Calculated properties

Crystal & Symmetry & Case & Theory & Remark & Formation energy per atom [eV atom⁻¹] \\
\hline
Sb2Se2Te & R-3m & - & rev-vdW-DF2 & - & -0.20 \\
KBiO2 & R-3m & - & MACE-MPA-0 (machine-learned potential) & - & -1.47 \\
In3Ga2AlP6 & C222 & - & PET-OMAD-S (machine-learned potential) & - & -0.31 \\
ordered InP0.5Sb0.5 & R3m & - & r2SCAN & - & -0.24 \\
NiWSi4 & F222 & - & PBE & doubtful: it includes the strain energy of another functional's geometry & 0.01 \\
NaLiBa2As2 & P-62m & - & PBEsol & doubtful: it includes the strain energy of another functional's geometry & -0.90 \\
WMoO6 & Cmm2 & started as Cmm2 (form 1) & r2SCAN & - & -2.21 \\
Sn3CSi & R3m & - & vdW-DF-cx & - & 0.54 \\
PdAu3Sn & P3m1 & - & SCAN & doubtful: it includes the strain energy of another functional's geometry & -0.14 \\
Ba2ZrSnO6 & P4/mmm & - & r2SCAN & - & -3.10 \\
Ti2NbVSi4 & Pmmm & - & r2SCAN & - & -0.43 \\
GeTi3O8 & P3 & - & RPBE & - & -2.59 \\
SnReS2Te2 & Pmn21 & - & LDA & doubtful: it includes the strain energy of another functional's geometry & -0.17 \\
Sr2SnRuO6 & I4/m & - & vdW-DF & - & -2.17 \\
Mn2FeP2O8 & P21/c & - & PBE+U & - & -2.47 \\
Al6N5Sb & P3m1 & - & PBE & - & -1.10 \\
LiW3S6 & P-3m1 & - & LAK & doubtful: it includes the strain energy of another functional's geometry & -0.59 \\
Ga4C & R-3m & - & r2SCAN & - & 0.44 \\
Ba2BiTaO6 & Fm-3m & - & r2SCAN & - & -2.73 \\
Al2TeSe & R3m & - & PBE+D3 & - & -0.53 \\
Rb3NbO8 & I-42m & - & LDA & doubtful: it includes the strain energy of another functional's geometry & -1.67 \\
MgGeSi2N4 & I-4 & - & PET-OMat-S (machine-learned potential) & - & -0.69 \\
GdPrIr2Al4 & Immm & - & PBE+U & - & -0.70 \\
SrPbTi2S6 & P4/mmm & - & PW91 & doubtful: it includes the strain energy of another functional's geometry & -1.28 \\
TaTi2SnSe8 & P2/m & - & SCAN & doubtful: it includes the strain energy of another functional's geometry & -0.87 \\
Fe2Co2PtNi3 & P4mm & - & MACE-MPA-0 (machine-learned potential) & - & -0.09 \\
Sn7PbO8 & Cm & - & rev-vdW-DF2 & - & -1.32 \\
FePb2 & P42/mnm & - & PBE & doubtful & 0.40 \\
ordered LaAuGe0.5Sn0.5 & P3m1 & - & PBE & - & -0.87 \\
Re3MoO12 & P4/mmm & - & MS2 & doubtful: it includes the strain energy of another functional's geometry & -1.69 \\
TiSnS2Se2 & P3m1 & - & rev-vdW-DF2 & - & -0.82 \\
CrTiN2 & P4/mmm & - & PBE & - & -1.10 \\